DFT results

Formula	Symmetry	Case	Method	Remark	Result
the aqueous equilibrium [Ti(C2H4NO2)2(OH)2] ⇌ [TiO(C2H4NO2)2(OH)]⁻ + H⁺	-	ligand, in any protonation state: glycinate	ωB97M-V/C-PCM//B3LYP-D4 with no outer waters and a literature proton hydration energy	the same calculation in ωB97M-V/SMD missed its lab check	pK_a at 25 °C 7.3
C1 Hf1	No. 225	Ni(C) defect	optB86b-vdW on r2SCAN geometries	not checked against measurements	solution energy of Ni relative to bulk Ni and diamond 3.31 eV
clean InP(110)	-	surface In atom (bonded to 3 P, and to Cl of the adsorbate; 0.5 Å below the adsorbate-free surface's top heavy atom) beside intact adsorbed SiMe3Cl, surface coverage 0.68 nm⁻²	PBEsol ΔSCF on r2SCAN+rVV10 geometries	its lab check passed, but had no case like this	In 3d5/2 BE shift from the substrate signal 0.21 eV
O vacancy with added H near the interface of monoclinic HfO2(001) on amorphous SiO2	-	within monoclinic HfO2, 0.5 Å away from interface no. 2	hybrid DFT (HSE06)	one site in one model; the passivant doesn't stay bonded at the defect; its depth differs with its charge	total spin moment in charge state +3 0.00 μB; shortest bond distance from the H atom, to a neighbouring O, charge state +3 0.969 Å; atomic charge of H in the intrinsic atomic orbital basis, charge state +3 0.41 e